Computed values

compound; symmetry; case; method; result
orthorhombic BaCl2 (001) surface; -; 18.7 Å thin film; DFT-r2SCAN; "mean nearest-neighbour distance 3.088 angstrom; extent of the slab's atomic coordinates along the surface normal 17.41 angstrom; minimum interatomic distance 3.035 angstrom"
In2GaAlN4; I-4; neutral O interstitial, 32-atom cell, from the pure elements; SevenNet-l3i5 (machine-learned potential); formation energy 0.9 eV